[HISS] SiO2 on Si0.75Ge0.25(001) coherently strained to Si, Si dangling bond (backed by two Si and one Ge, a centre of the Pb family) near the interface, 0.9 Å into the Si0.75Ge0.25 from interface 1, total charge 0, reaction: Si-H + HF → Si-F + H2 (remark: one path at one site in one model; the products have a lower arrangement; not checked against measurements): reverse barrier = 2.12 eV, reaction energy (final less initial state) = -0.37 eV
[PBE0-D3(BJ)/SMD//B3LYP-D4] NH3-mediated Si–O bond scission in the SiO2 model cluster Si(OSiH3)2(OH)-OSiH3 in water, 1 M etchant, 3 more waters treated explicitly, associative channel, distinct from the lowest-lying path found (remark: this method missed its lab check): Gibbs energy barrier at 25 °C (largest rise from the reactants or any minimum reached first) = 118.3 kJ/mol
[RPBE//r2SCAN+rVV10] (2×1) Si(100) with F on every dimer atom, one each, etch step F2(g) → F (on a further Si) + F (on the site's own Si and its neighbour Si), with the surface's Si-Si parted (the first reaction of F2 near the Si-O back bond of (*O)(*Si)(*SiF)SiF; O inserted in one of its back bonds), 1.18 nm² slab cell (remark: r2SCAN+rVV10 missed its lab check on barriers; another bond may react more easily): activation barrier (from the adsorbed state) = 0.03 eV, transition-state energy (relative to the separated reactants) = 0.17 eV, reverse barrier = 5.92 eV, overall barrier (largest rise from any state to a later one) = 0.17 eV
[PBE0-D3(BJ)//ωB97X-D3(BJ)] unimolecular decomposition of CBr2I2(g) to CBrI2(g) and Br(g) (remark: not checked against measurements): bond dissociation energy at 0 K = 2.11 eV
[r2SCAN with semicore states] a-InGaZnO4 (cooling rate 3 K/ps), In atom (bonded to 6 O at 2.09 to 2.40 Å), pristine, quenched model 4 (remark: such values missed their lab check, which had only other elements; a learned potential made the glass): quadrupole coupling C_Q of ¹¹⁵In = -254 MHz
[HSE06 (partly with r2SCAN force constants) + T-matrix and Boltzmann transport] zinc-blende GaAs (space group F-43m), interstitial Mo, neutral, 1e20 defects/cm³, 300 K, relaxation-time approximation (remark: the same calculation in r2SCAN missed its lab check; from a small supercell, whose images affect the defect strongly): phonon frequency (below which 50% of the heat is carried) = 1.3 THz, phonon mean free path (below which 50% of the heat is carried) = 320 nm
[PBEsol (partly with r2SCAN force constants) + T-matrix and Boltzmann transport] magnesium oxide, As substituting for Mg (As_{Mg}), +3 charge state, 1 × 10²⁰ defects per cm³, excluding phonon scattering by free carriers (remark: the same calculation in r2SCAN missed its lab check on dopants that give free carriers): lattice thermal conductivity at 300 K (with only the defect's mass change) = 45.5 W/(m K)
[DFT (LDA)] wurtzite ZnO with Mg on 58.3% of the cation sites, stress-free, one quasi-random Mg28Zn20O48 cell (remark: not checked against measurements): lattice constant a = 3.222 Å, lattice constant c = 5.076 Å
[HISS] N on O's site in amorphous In-Ga-Zn oxide (In:Ga:Zn = 1:4:1), at an O site originally bonded to Ga at 1.91 Å, Zn at 1.92 Å, In at 2.44 Å (remark: a learned potential made the glass; not checked against measurements, and a related check on crystals missed; a single hole may be bound too weakly; one site in one model): effective correlation energy U = 0.13 eV
[ωB97M-V without VV10//ωB97X-D3(BJ)] gaseous GaFBr, name: bromofluorogallium (remark: not checked against measurements): mean static electronic polarizability = 7.98 Å³
[HSE06 (relaxed in HSE06)] Cl on O's site in amorphous Ga-Zn oxide (Ga:Zn = 2:1), at an O site originally bonded to Ga at 1.84 Å, Ga at 1.88 Å, Zn at 1.96 Å, Fermi level at the conduction band minimum, against ½Cl2 and ½O2 (remark: a learned potential made the glass; not checked against measurements; one site in one model; includes a lasting rearrangement of the glass): formation energy (charge -1) = 2.91 eV
[B2GP-PLYP-D3(BJ)//ωB97X-D3(BJ)] dissociative ionization of gaseous Zn(OAc)2 by electron impact to give Zn(OAc), rearranged OAc⁺ and 2 outgoing electrons (remark: not checked against measurements): thermochemical threshold energy at 0 K = 12.03 eV
[r2SCAN+rVV10//rev-vdW-DF2] *MoO2F2 → *MoO2F + *F over Mo(110) (remark: this method puts whole depositions too far uphill): reaction energy (each species adsorbed separately) = -0.36 eV
[RPA@PBEsol//r2SCAN+rVV10] SiMe3Cl adsorbed on bare β-Si3N4(0001), not dissociated, surface concentration 0.67E14 cm-2 (remark: not checked against measurements; the surface is metastable, as it has a lower form; at best metastable, as a reacted form is lower in r2SCAN+rVV10): adsorption energy (negative if bound) = -1.00 eV
[r2SCAN with semicore states] amorphous mixed oxide of indium, gallium and zinc in the atomic proportions 2:1:1, In atom (bonded to 5 O at 2.07 to 2.40 Å), pristine, quenched model 1 (remark: such values missed their lab check, which had only other elements; a learned potential made the glass): quadrupole coupling C_Q of ¹¹⁵In = 183 MHz
[rev-vdW-DF2] reaction TiCpCl3* → TiCl3* + (Cp)* on Si-terminated TiSi(210) (axes b < c < a) (remark: this method missed its lab check; DFT didn't follow the whole path): activation barrier from the adsorbed reactant = 0.77 eV, energy of the transition state relative to the gas-phase reactant = -1.31 eV
[DLPNO-CCSD(T)/CBS//B3LYP-D4 plus ωB97M-V/SMD solvation] Si–N bond cleavage by F⁻ in the silicon nitride cluster model Si(NH2)2F-NHSiH3 in aqueous solution, 1 further explicit water, etchant at 1 mol/L, associative path (remark: this method missed its lab check; the change with temperature is unreliable; with so few waters the separated reactants lie too high, so the etchant seems too reactive; ωB97M-V's Si-N barriers are far below those from measured etch rates): log10 of the Eyring rate per bond in s⁻¹ (80 °C, 1 mol/L of etchant) = 0.0
[r2SCAN-D4//ωB97X-D3(BJ)] gas-phase dissociative ionization e⁻ + AlMe3 → AlMe2⁺ + CH3 + 2 e⁻ (remark: not checked against measurements): thermochemical threshold energy at 0 K = 9.51 eV
[transition-state theory on CCSD(T)//PBE0-D3(BJ)] the gas-phase reaction BCl2(OiPr) → BCl2(OH) + propene (remark: not checked against measurements): log10 of the high-pressure rate constant in s⁻¹ (200 °C) = -12.6, log10 of the high-pressure rate constant in s⁻¹ (300 °C) = -8.0, log10 of the high-pressure rate constant in s⁻¹ (400 °C) = -4.8
[r2SCAN with semicore states] amorphous Ga-Zn-O with Ga:Zn = 5:1, O atom (bonded to 3 Ga at 1.80 to 2.09 Å), pristine, quenched model 2 (remark: such values missed their lab check; a learned potential made the glass): quadrupole coupling C_Q of ¹⁷O = 6.05 MHz
[CCSD(T)//ωB97X-D3(BJ)] gas-phase dissociation InH2(NHtBu) → InH(NHtBu) + H (remark: not checked against measurements): bond dissociation energy at 0 K = 3.06 eV
[rev-vdW-DF2] Ti(N(CH3)2)2Cl2 adsorbed on Si-terminated C54-TiSi2(111): zero-point energy change on adsorption = 0.11 eV, net Bader charge on the adsorbate = -0.98 e, work function change on adsorption (one adsorbate per 1.36 nm²) = -0.29 eV, highest harmonic wavenumber of the adsorbate = 3043 cm-1
[RPBE//r2SCAN+rVV10] 4H-SiC(0001), with one H on each top Si atom, after adsorbing 2.0 O per nm², reaction O(g) → O(surface), 0.98 nm² slab cell (remark: r2SCAN+rVV10 missed its lab check on metals; a rebuilt layer, which a real surface needn't reach; on the hexagonally stacked one of this polytype's two terraces): mean reaction energy (from zero up to this coverage) = -5.91 eV
[scalar-relativistic LDA] an isolated pair of neutral B and Nb atoms, lowest electronic state found, relative to the separate atoms (remark: not checked against measurements): interaction energy (0.4 Å apart) = 851.9 eV, interaction energy (0.45 Å apart) = 614.8 eV, interaction energy (0.5 Å apart) = 454.5 eV, interaction energy (0.6 Å apart) = 262.8 eV, interaction energy (0.7 Å apart) = 157.0 eV, interaction energy (0.8 Å apart) = 93.14 eV